HfSn₃S₄Se₄ (Pm, #6), two-dimensional (2D) nanosheet, 2-layer-thick film | DFT-PBE (remark: doubtful) | conduction band minimum below the vacuum level 5.57 eV
ordered GeS₀.₂Se₀.₄Te₀.₄ (Cm, #8), (0 1 0) facet, film thickness 6.0 Å | DFT-PBEsol (remark: doubtful: the cell's symmetry or starting geometry may have kept it from a lower structure) | conduction band minimum below the vacuum level 4.45 eV
YPbPS (P4/mmm), (110) surface, 8.7 Å film | DFT-PBE | conduction band minimum below the vacuum level 3.12 eV
In₆TeSe₃S₂, two-dimensional (2D) nanosheet | DFT-PBE | conduction band minimum below the vacuum level 4.52 eV
cubic sodium selenoantimonate, (0 0 1) facet, film thickness 18.5 Å | DFT-PBEsol | conduction band minimum below the vacuum level 4.59 eV
SnGeSi (Imm2, #44), (1 0 0) facet, H-passivated thin film, t = 4.1 Å | DFT-r2SCAN | conduction band minimum below the vacuum level 2.97 eV
HfZrN2I2 (R3m), sheet, 2 layers | DFT (LDA) (remark: doubtful) | conduction band minimum below the vacuum level 4.37 eV
ilmenite-type LiNbO3 (R-3), (0001) surface, 18.9 Å film | DFT-PBEsol | conduction band minimum below the vacuum level 2.77 eV [measured: LiNbO3 (R3c): electron affinity 1.5 eV]
ordered Ga₀.₅Al₀.₅Sb₀.₅As₀.₅ (R3m, #160), (112̄0) facet, film thickness 8.3 Å | DFT (LDA) | conduction band minimum below the vacuum level 4.10 eV
NaHFCl (R3m, #160), (112̄0) facet, film thickness 10.2 Å | DFT-r2SCAN | conduction band minimum below the vacuum level 1.62 eV
ordered Hf₀.₅Zr₀.₅SnS₄ (Pm, #6), two-dimensional (2D) nanosheet, 2-layer-thick film | HSE06@PBE | conduction band minimum below the vacuum level 5.00 eV
rocksalt cesium iodide, (1 1 0) facet, film thickness 16.7 Å | DFT-r2SCAN | conduction band minimum below the vacuum level 1.31 eV [measured: CsI (Pm-3m): electron affinity 0.1 eV]